formula; symmetry; system; method; result
LiTi3O4; Cmmm; 20 GPa; PBE+U; DOS near EF (about ±0.2 eV) 0.331 states/eV per atom
InTe; -; sheet; DFT (PBEsol); minimum optical phonon frequency ω_min at the Γ point (imaginary modes negative) 31.42 cm⁻¹